rMS-RPBEl predicts that the orthorhombic Ca2MgS3 (001) surface in Immm (11.6 Å thin film) has an E_vac − E_CBM of 1.24 eV. r2SCAN gives the point defect Ni_Cu (2-fold site) in triclinic CuSbS2 (copper antimony disulfide) in P-1 (substituted fraction x = 1/8) a substitution energy E_sub of 0.08 eV. HSE06 gives the tetragonal Pd5Au4Bi (110) surface in P4/mmm (9.5 Å thin film) (remark: doubtful) a work function φ of 4.93 eV. PBEsol predicts that the point defect Cu_Ga (q = 0) in rhombohedral Pt2CuGa3 in R-3c (24-atom supercell, elemental reference states) has a formation energy E_f of 1.37 eV. PBEsol predicts that a (11-20)-cut slab of MgCN2 (magnesium cyanamide) (slab thickness of about 8 Å) has an a of 5.077 Å, a b of 5.649 Å, an average nearest-neighbour interatomic distance of 1.448 Å and a height difference Δz between the highest and lowest atoms of 6.586 Å. HSE06 predicts that the monoclinic Mg2Cd2S3Se (010) surface in Cm (10.3 Å thin film) has a calculated minimum direct band gap of 3.174 eV. MACE-MPA-0 (machine-learned potential) gives W5Ta4 in I4/mmm a VRH shear modulus G of 107.8 GPa, a polycrystalline Young's modulus (Hill) of 290.1 GPa, a single-crystal elastic constant C11 of 476.8 GPa, a single-crystal elastic constant C12 of 230.8 GPa, a single-crystal elastic constant C13 of 222.2 GPa and a single-crystal elastic constant C33 of 505.9 GPa. LDA gives a 2D sheet of triclinic Sn3Se2S4 in P-1 (2 layers thick) an E_vac − E_VBM of 6.62 eV. r2SCAN predicts that tetragonal ErRu2Sn in I4/mmm has a DOS within ~0.4 eV of E_F of 0.954 states/eV per atom, a spin polarization near E_F of -16.74 % and a largest local magnetic moment (spin contribution) of 3.000 μ_B. HISS gives a (11-20) film of Rb2K2BeAs2 (about 8 Å thick (on the ordered crystal's own axes), with Zn for the outermost Be) an E_vac − E_VBM of 3.17 eV. HSE06 gives the tetragonal Au2PdSn (100) surface in I-4m2 (8.2 Å thin film) (remark: doubtful: it includes the strain energy of another functional's geometry) a surface energy per unit area of 0.94 J/m2. PBEsol predicts that a neutral Ru vacancy (next to 3 Hf and 5 Sc) in Sc2HfRu3 in P-3m1 (36-atom cell) has a DOS within ~0.4 eV of E_F of 0.647 states/eV per atom.